Simulation summary

formula & symmetry & case & theory & remark & result \\
\hline
α-cristobalite SiO2(101) with 4.9 single silanols per nm² & - & reaction O-H* + SiMe3(NEt2) → O-SiMe3* + HNEt2 (first ligand exchange), 1.63 nm² cell & HSE06-D3(BJ)//r2SCAN+rVV10 & r2SCAN+rVV10 missed its lab check on barriers; the saddle covers only part of the step & activation barrier relative to the adsorbed state 0.64 eV; energy of the transition state above the separated reactants -0.40 eV; E_a,rev (from adsorbed products) 1.15 eV; overall activation energy, largest rise from any state to a later one, with desorption included 0.64 eV \\
gas-phase proton-transfer reaction SiH₂Cl₂ + HN(CH₃)₂ → SiH₂ClN(CH₃)₂ + HCl & - & - & CCSD(T)//ωB97X-D3(BJ) & - & H(products) − H(reactants) at 298 K 17.4 kJ mol⁻¹ \\
bare Mo(110) slab & - & surface Mo atom (bonded to 10 Mo, and to O and Mo of the adsorbate; level with the adsorbate-free surface's top heavy atom; one of 3 alike) beside the adsorbed product of the step MoO2Cl* → MoO2* + Cl* (earlier: MoO2Cl2 dissociates at its bond to Cl), 0.89 nm⁻² coverage & r2SCAN+rVV10 & the product may have lower forms & smallest bonded Mo–Mo distance 2.62 Å; largest bond length d(Mo–Mo) 3.22 Å; Mo–O bond length to the adsorbate 2.06 Å; Mo–Mo(adsorbate) bond length 2.50 Å \\
BHOC(CH₃)(CHC(CH₃)(O)) adsorbed on the Rh(211) surface & - & - & rev-vdW-DF2 & a bond is so stretched that an adsorbate may be little more than its pieces; some starts fell apart, so it may be short-lived & q_ads (Bader) -0.39 e; work function change upon adsorption at one adsorbate per 1.07 nm² -0.40 eV; highest harmonic wavenumber of the adsorbate 3035 cm^-1 \\
bare C54-TiSi2(001) & - & inhibitor layer of butanal (bound by butanal → C4H7O* + H*), 1.57 nm² cell & RPBE//r2SCAN+rVV10 & r2SCAN+rVV10 missed its lab check on layers' densities and losses; its electronic state is in doubt; the slab has a lower form & reaction energy per molecule for raising the grafting density from 0 to 0.6 nm⁻² -0.49 eV; reaction energy per molecule for raising the grafting density from 0.6 to 1.3 nm⁻² -0.70 eV \\
gas-phase dissociative ionization e⁻ + Zn(iBu) → Zn⁺ + iBu + 2 e⁻ & - & - & r2SCAN-D4//ωB97X-D3(BJ) & not checked against measurements & thermochemical reaction threshold ΔE(0 K) 10.01 eV \\
phosphorus-doped oxide (PSG) with 1 P per 8 Si (Si₃₂P₄O₇₄ cell) & - & one Xe atom, one amorphous cell, at its Si9P1O10 ring bottleneck, nearest atom 2.21 Å from the center in the gas-free matrix, minimum penetrant–matrix distance Xe–O 2.89 Å & rev-vdW-DF2 on r2SCAN+rVV10 geometries & not checked against measurements; the glass is a bond-switching model & E_TS − E_gas for permeation (TS: highest point of the easiest path through the glass, gas: free-gas reference state) 2.45 eV; migration barrier from the lowest-energy site to the highest saddle point on the most favorable path through the glass 2.01 eV \\
Pca2_1 HfO₂:(Al,Si) with 12.5% Al and 6.25% Si on the cation sublattice and 3.12% charge-compensating V_O on the O sublattice & - & zero pressure, one Hf₂₆Al₄Si₂O₆₂ SQS & DFT-r2SCAN & not checked against measurements; uncertain, as one strain is very soft & VRH bulk modulus 178 GPa; polycrystalline shear modulus in the Hill approximation 76 GPa \\
NiAl & #221 & Nb substituting for Al at the (112) antiphase boundary, 1/2[111̄] translation across the fault plane & RPBE on r2SCAN geometries & not checked against measurements & segregation energy at the site closest to the fault plane (negative = bound) -0.421 eV \\
amorphous Si₃N₄, surface groups: 4.3 NH₂/nm² + 4.3 NH/nm² & - & reaction N-H* + Zr(NMe2)4 → N-Zr(NMe2)3* + HNMe2 (Zr(NMe2)4 = tetrakis(dimethylamido)zirconium), lateral cell area: 1.16 nm² & r2SCAN+rVV10 & not checked against measurements; includes a surface proton's move; its edge-sharing tetrahedra may be unusually reactive; one patch of a glass that a learned potential made; the slab has a lower form & reaction energy to the adsorbed products, relative to the separated reactants -1.06 eV; reaction energy from the separated reactants to the separated products -0.40 eV; reaction energy between isolated reactants and isolated products, surface annealed -1.10 eV; ΔE_des (gaseous product) 0.66 eV \\
interstitial In atom in a-SiC:H with 42% H & - & 0 charge state, average over supercells & PBEsol on r2SCAN geometries & not checked against measurements; the glass is a bond-switching model; charge or spin leaves the guest in some cells & migration barrier over 10 Å from the lowest-energy site 1.69 eV \\
the gas-phase dissociative electron attachment e⁻ + MoF5(NCO) → MoF4(NCO)⁻ + F & - & - & B2GP-PLYP-D3(BJ)//ωB97X-D3(BJ) & not checked against measurements & thermochemical reaction threshold ΔE(0 K) 0.15 eV \\
aqueous Si(OH)₃-F + H2O reaction (Si–F cleavage assisted by HF) & - & explicit solvation by 3 further H2O, 1 mol dm⁻³ etchant, by an associative mechanism & DLPNO-CCSD(T)/CBS//B3LYP-D4 plus ωB97M-V/SMD solvation & this method missed its lab check & ΔG‡ at 25 °C (maximum rise in G from the reactants or any prior minimum) 88.5 kJ mol⁻¹; lg(k/s⁻¹) per bond from Eyring theory at 25 °C and c(etchant) = 1 mol/L -2.7 \\
gas-phase dissociative ionization e⁻ + FeCp(OH) → Fe(OH) + Cp⁺ + 2 e⁻ & - & - & PBE0-D3(BJ)//ωB97X-D3(BJ) & not checked against measurements; a ground state's spin is unsure & thermochemical reaction threshold ΔE(0 K) 11.79 eV \\
4H-SiC & #186 & hydrogen in an interstitial position (Hᵢ), 4H polytype, charge -1, atom: Si with 1 H at 1.79 Å and 4 C at 1.89 to 1.96 Å, 1.8 Å from the defect & HSE06 ΔSCF on r2SCAN geometries & such values missed their lab check; the frozen core may make Si's shifts 10 to 20% too large & ΔE_B(Si 2p) relative to the same site in the perfect lattice -0.51 eV; Si 2p core-level shift with respect to the site-averaged pristine bulk value -0.49 eV \\
fluorinated beta-Ga₂O₃(010), 11.6 F/nm² & - & reaction Ga(OCH3)* + 2 F* → Ga vacancy + GaF2(OCH3)(g) at a top Ga atom (originally bonded to 3 F and 2 O), lateral cell area of 1.37 nm² & rev-vdW-DF2//r2SCAN+rVV10 & not checked against measurements; the surface is metastable, as it has a lower form & desorption energy of the etching product 4.39 eV \\
perovskite BaTiO3 with 1 Al for Ti and 1 F for O in 8 formula units & - & lowest arrangement found, stress-free, space group Cm, pseudocubic axes a ≤ b ≤ c, single domain at 0 K and fixed strain & DFT (LDA) & the same calculation in r2SCAN+rVV10 missed its lab check; seems to include a switch that may be irreversible; the cell is polar, so this may be a frozen ferroelectric's response & differential permittivity along b averaged over fields from −1 to +1 MV/cm 147; induced polarization along b at 1 MV/cm (stiffer sense) 10.92 μC/cm2; energy stored per unit volume in a 1 MV/cm field along the stiffer of the ±b directions 3.84 J/cm³; b-axis polarization induced by a 1 MV/cm field of the softer polarity 14.96 μC/cm2; stored energy density ∫E dP from 0 to 1 MV/cm along b, on the softer side of the P–E curve 3.91 J/cm³ \\
C2H4 adsorbed on bare Ru(0001) & - & coverage 0.99 per nm², intact & r2SCAN+rVV10 & this method missed its lab check & binding energy to the surface (negative if bound) -1.69 eV \\
diamond cubic Si & Fd-3m & Be on Si's site, charge -2, no free-carrier scattering, 1e20 defects/cm³ & r2SCAN + T-matrix and Boltzmann transport & this method missed its lab check on dopants that give free carriers & κ_L (300 K, defect mass perturbation only) 142 W/(m K); phonon thermal conductivity at 300 K with defect-induced force-constant changes but no mass difference 134 W/(m K) \\
diffusion of the Cu vacancy along the metastable form of the coincidence interface of Al-terminated θ-CuAl2(001) with Ta-terminated WC-type TaN(0001) & - & 3:15 coincidence cell, rotation angle 15°, TaN strained by 0.1% and -3.7% & DFT-r2SCAN & this method missed its lab check; an idealized interface; the clean interface may be only metastable & defect segregation energy with respect to bulk CuAl₂ (negative = bound) -1.12 eV \\
adsorbate-free Cu(111) surface & - & ordered monolayer of the phosphonic acid C4H11O3P (R-PO(OH)2 → RPO3* + H2, R = butyl), packing density 4.55 molecules/nm², 1 per supercell & optB88-vdW on rev-vdW-DF2 geometries & this kind of calculation missed its lab check; such changes were mostly too negative; noisy by about 0.05 eV & work function shift relative to the uncoated surface -1.14 eV \\
wurtzite ZnO containing 25 at.% cadmium relative to total cations & - & single-domain (0001) epitaxial film, +2% biaxial strain, alloy modeled by one Zn₃₆Cd₁₂O₄₈ SQS & DFT-PBEsol & not checked against measurements; the gap is narrow, which makes responses unsure & piezoelectric coefficient e33 1.68 C/m2; piezoelectric coefficient e31 -0.49 C/m2; piezoelectric coefficient e15 -0.43 C/m2; effective piezoelectric stress coefficient e31,f of a clamped film -1.60 C/m2 \\
L12 Al₃Sc Σ5 (210)[001] STGB containing Ag substituted for Al & - & 0.89 solutes per nm² of boundary & DFT-PBEsol & not checked against measurements & most-stable-site segregation energy, bulk Al₃Sc same-site reference, negative when bound -0.55 eV \\
dissociation of cyclo[CH₂CH₂CH₂CH₂CH₂CH]* into cyclo[CH₂CH₂CH₂CH₂CHCH]* and H* on the Ru/Si-terminated (110) slab of CsCl-type RuSi & - & - & rev-vdW-DF2 & this method missed its lab check & activation energy from the adsorbed reactant 0.87 eV \\